{"formula": "SrBaGe2", "sg": "Pmc21, #26", "xc": "r2SCAN", "interband imaginary permittivity ε″ at 3 eV": 13, "interband imaginary permittivity ε″ at 5 eV": 5.9}
{"formula": "GaSc4S3", "sg": "I4/mmm, #139", "xc": "r2SCAN", "interband imaginary permittivity ε″ at 3 eV": 8.2, "interband imaginary permittivity ε″ at 5 eV": 5.1}
{"formula": "Al3ScLa2", "sg": "R-3m, #166", "xc": "r2SCAN", "interband imaginary permittivity ε″ at 3 eV": 12, "interband imaginary permittivity ε″ at 5 eV": 8.2}
{"formula": "Ag3O", "sg": "P-31m, #162", "xc": "r2SCAN", "interband imaginary permittivity ε″ at 0.5 eV": 3.3, "interband imaginary permittivity ε″ at 0.75 eV": 4.3, "interband imaginary permittivity ε″ at 1 eV": 8.7, "interband imaginary permittivity ε″ at 1.25 eV": 12, "interband imaginary permittivity ε″ at 1.5 eV": 13, "interband imaginary permittivity ε″ at 2 eV": 11}
{"formula": "Nb3PSe3", "sg": "P63/m, #176", "xc": "r2SCAN", "interband imaginary permittivity ε″ at 3 eV": 7.4, "interband imaginary permittivity ε″ at 5 eV": 8.6}
{"formula": "Ba2PdAuAl6", "sg": "R-3m", "xc": "r2SCAN", "interband imaginary permittivity ε″ at 0.5 eV": 21, "interband imaginary permittivity ε″ at 0.75 eV": 22, "interband imaginary permittivity ε″ at 1 eV": 26, "interband imaginary permittivity ε″ at 1.25 eV": 31, "interband imaginary permittivity ε″ at 1.5 eV": 32, "interband imaginary permittivity ε″ at 2 eV": 25}
{"formula": "Rh4NbMg3", "sg": "Pmmm, #47", "xc": "r2SCAN", "interband imaginary permittivity ε″ at 3 eV": 19, "interband imaginary permittivity ε″ at 5 eV": 8.5}
{"formula": "IrIn4S", "sg": "Imma", "xc": "r2SCAN", "interband imaginary permittivity ε″ at 3 eV": 12, "interband imaginary permittivity ε″ at 5 eV": 10}
{"formula": "Rh5Mg4Sc", "sg": "P4/mmm, #123", "xc": "r2SCAN", "interband imaginary permittivity ε″ at 3 eV": 8.2, "interband imaginary permittivity ε″ at 5 eV": 8.3}
{"formula": "PdCo2", "sg": "I4/mmm, #139", "xc": "r2SCAN", "interband imaginary permittivity ε″ at 0.5 eV": 65, "interband imaginary permittivity ε″ at 0.75 eV": 55, "interband imaginary permittivity ε″ at 1 eV": 37, "interband imaginary permittivity ε″ at 1.25 eV": 31, "interband imaginary permittivity ε″ at 1.5 eV": 29, "interband imaginary permittivity ε″ at 2 eV": 21}
{"formula": "Rh5Sc", "sg": "Cmmm, #65", "xc": "r2SCAN", "interband imaginary permittivity ε″ at 3 eV": 17, "interband imaginary permittivity ε″ at 5 eV": 7.9}
{"formula": "Zr5Cu4Al", "sg": "P4/mmm", "xc": "r2SCAN", "interband imaginary permittivity ε″ at 3 eV": 11, "interband imaginary permittivity ε″ at 5 eV": 9.8}